Calculated properties

formula & functional & remark & result \\
\hline
substitutional P at the Si site 1.9 Å below the Co/Si-terminated CoSi$_{2}$(110) surface & r2SCAN+rVV10 on rescaled rev-vdW-DF2 geometries & the same calculation in rev-vdW-DF2 missed its lab check on pure metals & energy change on replacing one silicon atom with phosphorus drawn from gaseous PH$_{3}$ less 3/2 H$_{2}$, the removed atom going to solid silicon -0.04 eV; segregation energy relative to the equivalent site 3.8 Å below the surface (negative if this site is favored) 0.08 eV \\
substitutional Sb at a site 3.0 Å below the Ru(10$\bar{1}$0) surface & BEEF-vdW on rescaled rev-vdW-DF2 geometries & the same calculation in rev-vdW-DF2 missed its lab check on pure metals & energy change on replacing one ruthenium atom with antimony drawn from gaseous SbH$_{3}$ less 3/2 H$_{2}$, the removed atom going to solid ruthenium -0.32 eV; segregation energy relative to the equivalent site 4.6 Å below the surface (negative if this site is favored) 0.17 eV \\
substitutional Sn at a site 2.1 Å below the Mo(110) surface & BEEF-vdW on rescaled rev-vdW-DF2 geometries & the same calculation in rev-vdW-DF2 missed its lab check on pure metals & substitution energy referenced to solid α-Sn and solid Mo 0.92 eV; segregation energy relative to the equivalent site 4.4 Å below the surface (negative if this site is favored) 0.24 eV \\
substitutional Pt at a site 1.2 Å below the Rh(110) surface & RPBE on rescaled rev-vdW-DF2 geometries & the same calculation in rev-vdW-DF2 missed its lab check on pure metals & substitution energy of Pt for Rh relative to bulk Pt and bulk Rh -0.17 eV; segregation energy relative to the equivalent site 5.2 Å below the surface (negative if this site is favored) -0.12 eV \\
Si-terminated hexagonal MoSi$_{2}$(10$\bar{1}$1) with one Mo atom 2.4 Å below the surface replaced by Zn & rev-vdW-DF2 & this method missed its lab check on pure metals; metastable, as a structure with a displaced host atom lies lower & substitution energy of Zn for Mo relative to bulk Zn and bulk Mo 2.71 eV; segregation energy relative to the equivalent site 4.6 Å below the surface (negative if this site is favored) -0.61 eV \\
Ga_Co defect 3.0 Å beneath the Co/Si-terminated (100) surface of CoSi & r2SCAN+rVV10 on rescaled rev-vdW-DF2 geometries & the same calculation in rev-vdW-DF2 missed its lab check on pure metals; the slab may have a lower magnetic state; the clean slab may be magnetic; metastable, as a structure with a displaced host atom lies lower & E$_{sub}$ (Ga from GaH$_{3}$(g) − 3/2 H$_{2}$(g), Co to FM bulk Co) 0.42 eV \\
substitutional Ta at a site 3.6 Å below the Cu(100) surface & BEEF-vdW on rescaled rev-vdW-DF2 geometries & the same calculation in rev-vdW-DF2 missed its lab check on pure metals & substitution energy of Ta for Cu relative to bulk Ta and bulk Cu 1.26 eV; segregation energy relative to the equivalent site 5.4 Å below the surface (negative if this site is favored) 0.09 eV \\
substitutional Hf at a site 1.9 Å below the Pd(100) surface & BEEF-vdW on rescaled rev-vdW-DF2 geometries & the same calculation in rev-vdW-DF2 missed its lab check on pure metals & substitution energy of Hf for Pd relative to bulk Hf and bulk Pd -4.26 eV; segregation energy relative to the equivalent site 3.9 Å below the surface (negative if this site is favored) -0.21 eV \\